Y$_{2}$Si$_{2}$O$_{7}$ with an amorphous structure, reaction Y-O + NH3 → Y-NH2 + H-O of one molecule with one Y-O bond, single 2.39 Å bond chosen for a low TS, attacked Y in YO_8 coordination, leaving O in OSi_1Y_2 coordination with angles of 92° and 112° to the bond, in the product
functional: r2SCAN+rVV10
remark: a learned potential made the glass; other bonds change too
Bader charge of the attacked Y: 2.26 e
Bader charge of the leaving O: -1.50 e
Bader charge of the molecule's N: -1.46 e
Bader charge of the transferred H: 0.66 e

Li-Hf co-doped wurtzite AlN with 4.17% Li and 8.33% Hf on the cation sites, zero stress, single Al$_{42}$Hf$_{4}$Li$_{2}$N$_{48}$ SQS, homogeneous polarization switching via the nonpolar h-BN-like phase
functional: HSE06 on r2SCAN+rVV10 geometries
remark: not checked against measurements
switching barrier: 157.7 meV per formula unit

(111) face of silicon whose topmost atoms each carry a single chlorine atom, O atom (bonded to 2 Si of the surface) of reacted H2O2 (split into H2O (with no bond to the surface) and O (on Si)), 0.87 nm⁻² coverage
functional: r2SCAN+rVV10
remark: other products may be lower
shortest bond length O-Si (to the surface): 1.61 Å
longest bond length O-Si (to the surface): 1.63 Å
height above the adsorbate-free surface's top heavy atom: -1.8 Å

gas-phase ligand-exchange reaction RuH$_{2}$F$_{3}$ + SiH$_{4}$ → RuH$_{3}$F$_{2}$ + SiH$_{3}$F
functional: ωB97X-D3(BJ)
remark: a species has a lower, rearranged form; a species is a high-lying doublet, not what would really form
reaction entropy at 298 K and 1 bar: 18.4 J/(mol K)
zero-point contribution to the reaction enthalpy: -1.0 kJ/mol

wurtzite AlN [P63mc], interstitial C, charge +1, Cs symmetry
functional: PBEsol at r2SCAN's lattice
bond length C-N (at the defect): 1.247 Å

amorphous In-Ga-Zn oxide (In:Ga:Zn = 1:3:2), O atom (neighbours Zn at 1.92 Å (which has 4 O), Zn at 2.03 Å (4 O), In at 2.05 Å (4 O)), defect-free, quenched sample 7, 1 eV broadening, energy scale calibrated to ZnO's measured peak
functional: r2SCAN with half a core hole
remark: such values missed their lab check; a learned potential made the glass
onset of the O K-edge absorption (where the cross-section reaches 0.25 Mb): 531.22 eV
centroid of the O K-edge absorption (over 528 to 548 eV): 538.28 eV
peak energy of the O K-edge absorption (1st of 3 peaks): 534.2 eV
peak energy of the O K-edge absorption (2nd of 3 peaks): 538.0 eV
peak energy of the O K-edge absorption (3rd of 3 peaks): 544.3 eV

amorphous ternary oxide containing indium and zinc in a mole ratio of 2 to 1, In atom (neighbours O at 2.06, 2.13, 2.20 and 2.21 Å; H at 1.77 Å; nearest metal Zn at 3.24 Å; 1.77 Å from the defect) at an O vacancy holding two H (charge +2; as one H on metal and a hydroxyl; the missing O was bonded to 4 In; nearest metals In at 2.1 Å, In at 2.3 Å, In at 2.3 Å, In at 2.7 Å and Zn at 3.7 Å)
functional: r²SCAN
remark: such values missed their lab check, which had only other elements; a learned potential made the glass
quadrupole coupling C_Q of ¹¹⁵In: -241 MHz
field-gradient asymmetry η: 0.17

amorphous ternary oxide containing indium and zinc in a mole ratio of 1 to 2, In atom (with a share of the trapped electrons; neighbours O at 2.09, 2.19, 2.23 and 2.26 Å; nearest metal Zn at 2.94 Å; 1.9 Å from the defect) at an O vacancy (charge 0; the missing O was bonded to 1 In and 2 Zn; nearest metals Zn at 1.6 Å, Zn at 1.6 Å, In at 1.9 Å, Zn at 3.3 Å and Zn at 3.4 Å)
functional: r²SCAN
remark: not checked against measurements; a learned potential made the glass; with the core hole its sign may differ
initial-state In 1s binding-energy shift (relative to its element's mean in the defect-free film): 0.59 eV
initial-state In 1s binding-energy shift (relative to the same atom without the defect): 0.52 eV

single Rh adatom on Rh(111) at an N coverage of 0.25 ML
functional: PBEsol
remark: the same calculation in r2SCAN+rVV10 missed its lab check on metal adatoms; the added element's arrangement is assumed
adsorption energy from the free atom (negative if bound): -6.318 eV

zircon-type HfSiO$_{4}$, $\mathrm{N_{O}}$–$\mathrm{Y_{Hf}}$, minimum-energy configuration at every charge state
functional: DD-r2SCAN
remark: the supercell may bias an open shell's anisotropy; not checked against measurements
lowest principal value of the elastic dipole (positive if it expands the crystal) (charge 0): 13.7 eV
middle principal value of the elastic dipole (positive if it expands the crystal) (charge 0): 17.8 eV
highest principal value of the elastic dipole (positive if it expands the crystal) (charge 0): 21.6 eV

first transition state for cleavage of the Ge–Si bond in the SiGe cluster model GeH(OH)$_{2}$-SiH$_{3}$ by NH$_{2}$O⁻ in aqueous solution, 3 further explicit waters, etchant at 1 mol/L, associative path; at this point: Ge-O forms and H transfer
functional: B3LYP-D4/C-PCM
Ge-Si distance (bond to the leaving group): 2.387 Å
magnitude of the imaginary frequency: 722 cm-1
Ge-O distance (forming bond): 2.689 Å
angle between the forming bond and the bond to the leaving group: 72 degrees

OH-terminated amorphous InGaZnO$_{4}$ (6.9 OH nm⁻²), Cl atom (in Cl2Si; bonded to Si; one of 2 alike) of the adsorbed product of the step O-H* + O-SiCl3* → (O)2SiCl2* + HCl (earlier: SiCl4 binds at O-H and loses Cl as HCl), 0.86 nm⁻² coverage
functional: HSE06 ΔSCF on r2SCAN+rVV10 geometries
remark: not checked against measurements; one small patch, and a learned potential made the glass; the surface is metastable, as it has a lower form; the product may have lower forms
core-level Cl 2p3/2 binding-energy shift (relative to Cl bonded to Si in gaseous SiCl4): -1.83 eV